DFT results

Formula; Symmetry; System; Functional; Atomic volume [A^3/atom]
Mn2Ge; P6_3/mmc, No. 194; ↑↓↑↓ spin stacking of (11-20) planes; DFT-PBEsol; 12.2